the reaction AlH2(dmap)* → AlH(dmap)* + H* on Al-terminated θ-CuAl2(001) (dmap: 1-dimethylamino-2-propoxide) was studied in rev-vdW-DF2, where its transition-state Al–H bond length for the bond being broken equals 3.40 Å, its magnitude of the imaginary frequency at the transition state in the rigid-slab approximation equals 414 cm-1, its q_Bader(ads) at the TS equals -1.01 e and its ZPVE correction to the forward barrier height equals -0.08 eV.